DFT results

| Crystal | Functional | Remark | log10 k_b (s⁻¹ per site, unit coverages) at 300 °C |
|---|---|---|---|
| reaction Ru(EtCp)2* + O* → Ru(cyclo[C(CHCH3)CHCHCHCH])(EtCp)* + OH* on Ru(10-11) | harmonic transition-state theory on optB88-vdW//rev-vdW-DF2 | the same calculation in rev-vdW-DF2 missed its lab check on barriers; an adsorbate's ring lies on the surface, and has nearly left its metal; a lower path, on which other bonds change too, may exist; the barrier may be too low, as DFT didn't follow the whole path | -18.8 |
| surface reaction BHF2_ads → BF2_ads + H_ads on single-crystal Rh(111) | harmonic transition-state theory on optB88-vdW//rev-vdW-DF2 | the same calculation in rev-vdW-DF2 missed its lab check on barriers; no saddle, as the path falls straight to the products; a reactant or product has no intact minimum | 5.2 |